- PdNb2 [Fmmm, No. 69], biaxially strained by -1% in the (100) plane: HSE12s wavenumber of the lowest-lying optical phonon at the Brillouin zone centre (negative if imaginary) 91.22 cm^-1
- VTlBa2O6 [Fm-3m, No. 225]: SCAN formation energy per atom -2.5 eV atom⁻¹
- AgBSeS [Cc, No. 9]: PBEsol0 calculated energy gap 3.2 eV
- SrCaNb2N2O4 [I4mm]: r²SCAN (remark: doubtful) conduction-band effective mass 0.65 mₑ
- ScSeCl [Pmmn, No. 59]: LDA cell volume per atom 23 Å³/atom
- Sn7S5SeTe [R3m, No. 160]: MACE-MPA-0 (machine-learned potential) (remark: without LO-TO splitting) highest Γ-point phonon frequency 225 cm^-1
- TaCu5Al4 [P4/mmm]: PET-OMat-S (machine-learned potential) bulk modulus B0 134 GPa
- RhRbNa2Cl6 [R3, No. 146]: r2SCAN+D3(BJ) (remark: doubtful) hole conductivity effective mass (directional harmonic mean) 4.151 mₑ
- Au8CuCo [Cmmm, No. 65]: r2SCAN+rVV10 (remark: not the ground state; doubtful) density of states within about 0.2 eV of the Fermi energy 0.250 states/eV per atom
- ordered In0.5Ga0.5S [P21/m, No. 11], +2.4% biaxial (010) strain at constant perpendicular cell length: HSE (remark: without LO-TO splitting) highest Γ-point phonon frequency 424 cm^-1
- AlCuCa [P-62m, No. 189]: HSE (remark: doubtful: it includes the strain energy of another functional's geometry) formation energy per atom -0.2 eV atom⁻¹
- PtS2Cl2 [C2/m, No. 12], uniaxial strain ∥ [010]: +0.8%: rVV10 (remark: without LO-TO splitting) highest Γ-point phonon frequency 415 cm^-1